{"formula": "W2Cu5Pt7Ni2", "sg": "I-42m", "xc": "MS1", "density of states within about 0.4 eV of the Fermi level [states/eV per atom]": 0.704}
{"formula": "Ni6Al5Si", "sg": "Cmmm", "xc": "BLYP", "density of states within about 0.4 eV of the Fermi level [states/eV per atom]": 0.371}
{"formula": "B2NAs", "sg": "P3m1", "xc": "r2SCAN+rVV10", "density of states within about 0.4 eV of the Fermi level [states/eV per atom]": 0.188}
{"formula": "Nb2SnReSe8", "sg": "Cm", "case": "+2.25% [010] uniaxial strain, lateral dimensions fixed", "xc": "r2SCAN+rVV10", "remark": "doubtful: the average over energy may be far from the value at the Fermi level itself, and can even change the other way", "density of states within about 0.4 eV of the Fermi level [states/eV per atom]": 0.363}